Computed values

Within r²SCAN, Ca4Al2N in I4_1/amd, tetragonal is found to have a C_abs/V of a small sphere in water (400–700 nm) of 17 μm²/μm³ and a C_abs/V of a small sphere in water (700–1350 nm) of 5.3 μm²/μm³.
Gd3CuAl3Ge2 in P-62m, hexagonal was studied in r²SCAN, where its net spin moment equals 0.00 μB per atom.
Ti6Co2Pt in Immm, orthorhombic was studied in r²SCAN, where its wavelength of the reflectance dip equals 450 nm and its reflectance at the local minimum of the reflection spectrum equals 55 %.
AuGaS2 in Cc, monoclinic was studied in HSE, where its calculated lowest direct bandgap equals 2.68 eV, its calculated band gap with SOC equals 1.97 eV and its calculated direct gap E_g,dir with spin-orbit coupling included equals 2.54 eV.